| Formula | Space group | Case | Functional | Remark | Result |
|---|---|---|---|---|---|
| a Si dangling bond (backed by two Si and one Ge) near the interface of SiO2 on Si0.5Ge0.5(001) strained to Si | - | 0.8 Å into the Si0.5Ge0.5 from interface 2, total charge 0, reaction: Si• + H2 → Si-H + H | r2SCAN + harmonic transition-state theory | one path at one site in one model; the released atom ends up bonded, not free; only H's modes are counted; no tunnelling; the same calculation in HSE06 missed its lab check | forward H/D kinetic isotope effect at 125 °C 4.3; forward H/D kinetic isotope effect at 400 °C 2.7 |
| wurtzite-structure AlN with 27.1% of its cation sites occupied by Sc | - | (0001) film at 0% biaxial strain, one quasi-random Al35Sc13N48 cell, lowest unconstrained path found for polarization reversal in 48 formula units | DFT-r2SCAN | not checked against measurements | polarisation switching barrier 71.7 meV per formula unit |
| adsorbed CH3C(CH2)CH3 on Ru(10-11) | - | - | RPBE//rev-vdW-DF2 | the same calculation in rev-vdW-DF2 missed its lab check | adsorption energy, with more negative values meaning stronger binding -0.35 eV; formation energy referenced to gas-phase CH4 and H2 3.33 eV |
| Ni2BaP2 | I4/mmm | r2SCAN structure | r2SCAN + Boltzmann transport with a constant mean free path | not checked against measurements | transverse orbital magnetoresistance Δρ/ρ at Bλ = 100 T nm (averaged over three axes) 0.96 %; transverse orbital magnetoresistance Δρ/ρ at Bλ = 1000 T nm (averaged over three axes) 34 %; longitudinal orbital magnetoresistance Δρ/ρ at Bℓ = 100 T nm, averaged over three axes 0.25 %; longitudinal orbital magnetoresistance Δρ/ρ at Bℓ = 1000 T nm, averaged over three axes 9.8 % |